Formula & Symmetry & Theory & Result \\
\hline
MnTiN$_{2}$ & I4$_{1}$/amd, no. 141 & r2SCAN & μ$_{0M}$ 1.13 T; spin polarisation at the Fermi level -13 % \\
Fe$_{3}$Ni$_{12}$Pd & P4/mmm, no. 123 & r2SCAN & μ$_{0M}$ 1.20 T; spin polarisation at the Fermi level -57 % \\
CePu$_{2}$PN$_{5}$ & I4/mcm, no. 140 & r2SCAN & μ$_{0M}$ 1.00 T; spin polarisation at the Fermi level 100 % \\
KMg3(CO3)4 & R32 & r2SCAN & μ$_{0M}$ 0.054 T; spin polarisation at the Fermi level -100 % \\
KCe(SO$_{4}$)$_{2}$ & P$\bar{1}$, no. 2 & r2SCAN+U & μ$_{0M}$ 0.073 T \\
LiInWF6 & C2/c & r2SCAN+U & μ$_{0M}$ 0.16 T \\
Ce(SO$_{4}$)(OH) & P2$_{1}$/c, no. 14 & r2SCAN+U & μ$_{0M}$ 0.12 T \\
WPO$_{5}$ & P2$_{1}$2$_{1}$2$_{1}$, no. 19 & r2SCAN+U & μ$_{0M}$ 0.11 T \\
Ta4FeAs & P4/mcc & r2SCAN & μ$_{0M}$ 0.019 T; spin polarisation at the Fermi level -7 % \\
Y3Sc3CoIn2 & P-62m & r2SCAN & μ$_{0M}$ 0.11 T; spin polarisation at the Fermi level 55 % \\
La$_{3}$Cu$_{2}$Zn$_{2}$Si$_{4}$ & Immm, no. 71 & r2SCAN & μ$_{0M}$ 0.026 T; spin polarisation at the Fermi level 2 % \\
NaNiInCl$_{6}$ & P$\bar{3}$1c, no. 163 & r2SCAN+U & μ$_{0M}$ 0.11 T \\
Sr6Sb2PSe & P21/c & r2SCAN+rVV10 & μ$_{0M}$ 0.032 T; spin polarisation at the Fermi level 96 % \\
Sc$_{8}$C$_{3}$Se$_{2}$ & C2/m, no. 12 & r2SCAN & μ$_{0M}$ 0.048 T; spin polarisation at the Fermi level 6 % \\
FeCoNiZn & F$\bar{4}$3m, no. 216 & r2SCAN & μ$_{0M}$ 1.27 T; spin polarisation at the Fermi level 59 % \\
Sc$_{7}$Zr & Pmm2, no. 25 & r2SCAN & μ$_{0M}$ 0.23 T; spin polarisation at the Fermi level -5 % \\
Sc$_{3}$Fe$_{2}$Zn & P4/mmm, no. 123 & r2SCAN & μ$_{0M}$ 0.34 T; spin polarisation at the Fermi level 8 % \\
Sc$_{12}$RhIn$_{3}$ & P4/mmm, no. 123 & r2SCAN & μ$_{0M}$ 0.19 T; spin polarisation at the Fermi level 46 % \\
Fe$_{3}$Rh$_{12}$Al & P4/mmm, no. 123 & r2SCAN & μ$_{0M}$ 0.23 T; spin polarisation at the Fermi level -9 % \\
UPd2P2 & P-3m1 & r2SCAN & μ$_{0M}$ 0.33 T; spin polarisation at the Fermi level 37 % \\
TaCoNi$_{4}$ & F$\bar{4}$3m, no. 216 & r2SCAN & μ$_{0M}$ 0.35 T; spin polarisation at the Fermi level -14 % \\
KBePuSe$_{3}$ & P2$_{1}$/m, no. 11 & r2SCAN+rVV10 & μ$_{0M}$ 0.35 T \\
Co$_{5}$Ni$_{4}$Pt & P1, no. 1 & r2SCAN & μ$_{0M}$ 1.31 T; spin polarisation at the Fermi level -70 % \\
Ce4Pd10In21 & C2/m & r2SCAN & μ$_{0M}$ 0.033 T; spin polarisation at the Fermi level 5 % \\
Sr$_{2}$ZnOsO$_{6}$ double perovskite & - & r2SCAN & μ$_{0M}$ 0.19 T; spin polarisation at the Fermi level 100 % \\
NaCa$_{3}$Mg$_{3}$FeSi$_{8}$O$_{24}$ & P2, no. 3 & r2SCAN+U & μ$_{0M}$ 0.13 T \\
PbY$_{6}$O$_{12}$ & P$\bar{1}$, no. 2 & r2SCAN & μ$_{0M}$ 0.044 T \\
V$_{3}$Fe & Fm$\bar{3}$m, no. 225 & r2SCAN & μ$_{0M}$ 0.16 T; spin polarisation at the Fermi level -58 % \\
MnPtCu$_{2}$ & P4/mmm, no. 123 & r2SCAN & μ$_{0M}$ 1.03 T; spin polarisation at the Fermi level -9 % \\
SrCuNiF6 & C2 & r2SCAN+U & μ$_{0M}$ 0.28 T \\
LaScNi$_{17}$ & R3m, no. 160 & r2SCAN & μ$_{0M}$ 0.44 T; spin polarisation at the Fermi level -70 % \\
NiPt$_{2}$Au & R$\bar{3}$m, no. 166 & r2SCAN & μ$_{0M}$ 0.30 T; spin polarisation at the Fermi level -25 % \\